Simulation summary

PBE+D3(BJ) gives an ultrathin sheet of V2CO2 in I-4m2 (2-layer-thick film) a mean distance to the nearest neighbour of 1.818 Å, a height between the outermost atoms of 10.52 Å and a mean spacing of the layers of 6.318 Å.
r2SCAN meta-GGA gives RuRh (001) in C2/m (4.1 Å thick film) a mean distance to the nearest neighbour of 2.558 Å, a distance between the film's outermost nuclei of 2.259 Å and a shortest distance between two atoms of 2.515 Å.